Calculated properties

We ran r2SCAN meta-GGA on substitutional Rh on the Y site (Rh$_\text{Y}$) in Al$_{3}$YN$_{4}$ in Cm (alloy with an ordered atomic arrangement) (remark: the spin is unsure) and found that its number of unpaired electrons in the +3 charge state is 1, its number of unpaired electrons in the +2 charge state is 0.0, its number of unpaired electrons in the +1 charge state is 1, its number of unpaired electrons in the -1 charge state is 3, its number of unpaired electrons in the -3 charge state is 1 and its on-site magnetic moment of Rh in the +3 charge state, integrated over the PAW sphere is 0.31 Bohr magnetons.
When substitutional Cd on the Zn site (Cd$_\text{Zn}$) in wurtzite ZnO (neutral charge state) is calculated with HSE06 (partly with r2SCAN force constants) + T-matrix (remark: not checked against measurements), the lowest resonant phonon-scattering frequency, sharp or broad, from the scattering phase shifts is 2.4 THz.
We ran PBEsol on HSE06 geometries on the Mg–vacancy complex (Mg$_\text{B}$–V$_\text{B}$) in BN in F$\bar{4}$3m (charge -1, spin 1/2, about C1 symmetry, nucleus: B with 4 N at 1.50 to 1.58 Å, 1.53 Å from the atom with the most spin) (remark: the ground state is unsure) and found that its isotropic ¹¹B hyperfine coupling constant is -10.1 MHz, its A$_{dip}$(¹¹B) (A∥ = A$_{iso}$ + 2A_dip) is 1.78 MHz, its boron-11 quadrupole coupling constant (QCC) is -0.64 MHz and its net spin within the atom's Voronoi cell is -0.001 electrons.
We ran TASK on a vacant oxygen site near the boundary between amorphous SiO$_{2}$ and the (010) face of β-phase Ga$_{2}$O$_{3}$ (site 2.4 Å inside β-Ga$_{2}$O$_{3}$, measured from interface 1, coordinated by 4 Ga) (remark: one site in one model; a metastable level in HSE06; the same calculation in HSE06 missed its lab check) and found that its (+2/+1) defect level above E$_{V}$ of β-Ga$_{2}$O$_{3}$ is 2.99 eV and its (+1/0) defect level above E$_{V}$ of β-Ga$_{2}$O$_{3}$ is 2.23 eV.
When an F atom (bonded to Mo, and to La of the surface) of intact adsorbed MoF6 on hexagonal La$_{2}$O$_{3}$ with a bare (0001) surface (coverage 0.83 × 10¹⁴ cm⁻²) is calculated with r2SCAN+rVV10 (remark: partly dissociated, with a bond stretched by over 18%; at best metastable, as a reacted form is lower; a bond of the surface opens), the F–Mo bond length is 1.91 Å, the adsorbate–surface F–La bond length is 2.95 Å and the height z (z = 0 at the top heavy atom of the adsorbate-free surface) is 2.3 Å.
We ran PBEsol ΔSCF on r2SCAN+rVV10 geometries on a surface Si atom (bonded to Si and 2 Ge, and to O of the adsorbate; 4.2 Å below the adsorbate-free surface's top heavy atom) beside reacted RuO4 (split into ORu (on Ge and Si), 2 × O (on Ge and Si) and O (on Si)) on clean Si$_{0.5}$Ge$_{0.5}$(100)-p(2×2) with buckled dimers (coverage 0.82 × 10¹⁴ cm⁻²) (remark: its lab check passed, but had no case like this; one random arrangement of the alloy; other products may be lower) and found that its Si 2p3/2 core ionization energy (relative to the vacuum level of the surface with no adsorbate, calibrated using one experimental peak) is 105.03 eV and its Si 2p3/2 binding energy shift relative to the substrate peak is 0.74 eV.
When polar orthorhombic HfO$_{2}$ (Pca2₁) with N on 3.12% of anion sites, charge-compensated by vacancies on 1.56% of O sites (Hf$_{32}$O$_{61}$N$_{2}$ supercell of a (111) film at 0% biaxial strain, uniform switching path through the tetragonal structure) is calculated with HSE06 on r2SCAN+rVV10 geometries (remark: not checked against measurements), the activation barrier for ferroelectric switching is 67.7 meV per formula unit.
When interstitial O (O$_\text{i}$) in polar orthorhombic HfO$_{2}$ in Pca2$_{1}$ (μ$_{tot}$(q = +2) = 0 μB, μ$_{tot}$(q = +1) = 1 μB, q = +1 in a metastable atomic configuration) is calculated with HSE06 + one-dimensional multiphonon theory (remark: a lower electronic state was found; one charge is never the lowest (negative U); the carrier changes its orbital on the way; such values missed their lab check badly, and real capture can be far faster), the direct nonradiative multiphonon hole capture cross section at T = 300 K, initial charge state +1 is 1.8e-17 cm², the direct nonradiative multiphonon hole capture cross section at T = 150 K, initial charge state +1 is 3.5e-18 cm², the direct nonradiative multiphonon hole capture cross section at T = 450 K, initial charge state +1 is 3.9e-17 cm², the hole capture coefficient C$_{p}$ at 300 K by direct multiphonon capture, initial charge state +1 is 1.2e-10 cm³/s and the thermal activation energy of σ$_{p}$ near 300 K, hole capture by the defect in charge state +1 is 0.05 eV.
We ran LAK on r2SCAN geometries on an In atom (bonded to 5 O and 1 H; to 6 O without the defect; 1.84 Å from the defect) at an O vacancy holding one H (charge -1; as H on metal; the missing O was bonded to 2 In and 1 Ga; nearest metals Ga at 1.6 Å, In at 1.9 Å, In at 2.4 Å, In at 3.1 Å and Ga at 3.1 Å) in amorphous indium gallium oxide with an atomic In:Ga ratio of 2:1 (remark: such values missed their lab check, which had only other elements; a learned potential made the glass; metals trap two of the electrons, and in HSE06 such forms are almost never as stable as charge +1) and found that its ¹¹⁵In C_Q is 234 MHz.
We ran r2SCAN on r2SCAN+rVV10 geometries on a surface O atom (bonded to 2 Zr, and to W of the adsorbate; 0.2 Å above the adsorbate-free surface's top heavy atom) beside reacted WCl6 (split into Cl5W (on O and Zr) and Cl (on Zr)) on clean monoclinic ZrO$_{2}$($\bar{1}$11) surface (coverage 0.75 × 10¹⁴ cm⁻²) (remark: other products may be lower) and found that its Q$_{Bader}$ of O (ground state) is -1.04 e.
We ran rev-vdW-DF2 on an ordered monolayer of the silanetriol C7H10O3Si (O-H* + R-Si(OH)3 → O-Si(OH)2R* + H2O, R = benzyl) on OH-terminated α-quartz SiO$_{2}$(0001) with 9.7 geminal OH groups per nm² (remark: this kind of calculation missed its lab check; the silanes aren't cross-linked; at one density or more, includes a rearrangement of the surface) and found that its optimal packing density in terms of energy per molecule, comparing 3.25 and 4.87 is 3.25 molecules/nm².
When a Ga atom (bonded to 5 O; 3.83 Å from the defect) at interstitial H (charge +1; as a hydroxyl; nearest metals Ga at 2.5 Å, In at 2.6 Å, Ga at 2.7 Å, Ga at 2.8 Å and In at 3.2 Å) in amorphous In-Ga oxide (In:Ga = 1:2) is calculated with LAK on r2SCAN geometries (remark: such values missed their lab check; a learned potential made the glass), the NQCC C_Q for Ga-71 is -12.9 MHz.